Computed values

## Ca3MgPd8 (R3m)
HISS results
average DOS within approximately ±0.4 eV of the Fermi level: 0.332 states/eV per atom

## Sc4GaN3 (P63/mmc, hexagonal), S atom occupying a N lattice site (site 1 of 2), with 16.7% sulfur
OFR2 results
average DOS within approximately ±0.4 eV of the Fermi level: 0.303 states/eV per atom

## LaAg2O4 (C2/c, monoclinic), neutral O vacancy defect, supercell size: 28 atoms
DFT (PBEsol) results
average DOS within approximately ±0.4 eV of the Fermi level: 0.380 states/eV per atom

## Zr3Ti5N8 (R-3m, rhombohedral), C atom occupying a N lattice site (site 3 of 4), with 12.5% carbon
DFT (r2SCAN) results
average DOS within approximately ±0.4 eV of the Fermi level: 0.361 states/eV per atom

## Y2AgSn (P4/mmm)
optB88-vdW results
average DOS within approximately ±0.4 eV of the Fermi level: 0.803 states/eV per atom
G_Hill: 23.66 GPa
VRH-averaged elastic modulus E: 63.12 GPa
elastic stiffness coefficient c11: 97.40 GPa
elastic stiffness coefficient c12: 36.17 GPa
elastic stiffness coefficient c13: 56.16 GPa

## CaRuB (P4/nmm, tetragonal), neutral Ru self-interstitial, supercell size: 24 atoms
rSCAN results
average DOS within approximately ±0.4 eV of the Fermi level: 0.565 states/eV per atom

## LaIr3Zn2 (P6/mmm, hexagonal), neutral B interstitial, supercell size: 36 atoms
N12 results
average DOS within approximately ±0.4 eV of the Fermi level: 0.720 states/eV per atom

## Co2Pd3Ni3 (Cm, monoclinic), neutral Pd vacancy defect (next to 2 Co, 6 Ni and 4 Pd), supercell size: 24 atoms
DFT (r2SCAN) results
average DOS within approximately ±0.4 eV of the Fermi level: 0.950 states/eV per atom
spin polarisation in the vicinity of the Fermi level: -69.96 %
M_tot per cell: 21.41 μB
highest spin magnetic moment among all atomic sites: 2.165 μB